Task: estimate the r²SCAN result for an O atom (neighbours Ga at 1.80 Å (which has 4 O), Ga at 1.83 Å (5 O), Zn at 2.07 Å (4 O)) in a-GaZnO (Ga:Zn = 5:1) (defect-free, quenched sample 4) (remark: not checked against measurements; a learned potential made the glass).
Answer: ΔE_B(O 1s, initial state) with respect to the pristine-film O average -0.18 eV

Task: estimate the r²SCAN result for an O atom (bonded to 3 In and 1 Ga; to 2 In and 1 Ga without the defect; 3.03 Å from the defect) at interstitial H (charge +1; as a hydroxyl; nearest metals Ga at 2.4 Å, In at 2.6 Å, In at 2.8 Å, In at 2.9 Å and Zn at 3.2 Å) in amorphous indium gallium zinc oxide with an atomic ratio of In:Ga:Zn = 10:1:1 (remark: not checked against measurements; a learned potential made the glass; includes a lasting rearrangement of the glass; without the cell's charged background, about 0.2 eV higher per unit of positive charge; with the core hole its sign may differ).
Answer: ΔE_B(O 1s, initial state) with respect to the pristine-film O average 0.65 eV and initial-state chemical shift of the O 1s XPS binding energy from the same atom's defect-free value 0.80 eV

Q: What does r²SCAN give for an O atom (bonded to 1 Ga and 2 Zn; 2.54 Å from the defect) at an O vacancy with one H 3.6 Å away (charge -1; as H on metal; the missing O was bonded to 2 In and 2 Zn; the metals nearest to the vacant site are In at 1.8 Å, In at 2.1 Å, Zn at 2.3 Å, Zn at 2.4 Å and In at 3.5 Å) in amorphous In-Ga-Zn oxide (In:Ga:Zn = 1:1:4) (remark: not checked against measurements; a learned potential made the glass; it may ionize in a larger cell; metals trap two of the electrons, and in HSE06 such forms are almost never as stable as charge +1; without the cell's charged background, about 0.2 eV higher per unit of positive charge; with the core hole its sign may differ)?
A: The ΔE_B(O 1s, initial state) with respect to the pristine-film O average is -0.31 eV and the initial-state chemical shift of the O 1s XPS binding energy from the same atom's defect-free value is -0.07 eV.

Q: What does r²SCAN give for an O atom (bonded to 2 In and 2 Zn; 3.67 Å from the defect) at interstitial H (charge -1; as H on metal; nearest metals Zn at 1.6 Å, Zn at 1.7 Å, In at 3.3 Å, Zn at 3.5 Å and In at 3.6 Å) in a-InZnO (In:Zn = 1:1) (remark: not checked against measurements; a learned potential made the glass; usually not the lowest form at this charge; without the cell's charged background, about 0.2 eV higher per unit of positive charge; with the core hole its sign may differ)?
A: The ΔE_B(O 1s, initial state) with respect to the pristine-film O average is 0.28 eV and the initial-state chemical shift of the O 1s XPS binding energy from the same atom's defect-free value is -0.12 eV.